Sc3Ni2In3 (P-62m) / DFT (r2SCAN) / magnetic moment per atom: 0.0 μB per atom
La2Y2O5 (R-3m, No. 166) / DFT (r2SCAN) / magnetic moment per atom: 0.0 μB per atom
Rb4O (Pbam) / optB86b-vdW / magnetic moment per atom: 0.0 μB per atom
ZnNiPdO4 (P2/m, No. 10) / r2SCAN+U / magnetic moment per atom: 0.0 μB per atom